DFT results

According to HSEsol, orthorhombic YGaN2 [Pna21] has a computed E_g (direct) of 3.61 eV, a computed electronic band gap E_g with SOC included of 3.61 eV, a density of 5.55 g/cm3 and a decomposition energy ΔE_d (compound minus competing phases) of 196 meV atom⁻¹.